## gallium(III) fluoride (space group R-3c, no. 167), neutral Ga self-interstitial (Ga_i), supercell of 32 atoms
DFT (PBEsol) results
computed widest gap near the Fermi level: 3.226 eV
computed gap between filled and empty levels: 0.000 eV
lab value: undoped GaF3 (R-3c): band gap 9.8 eV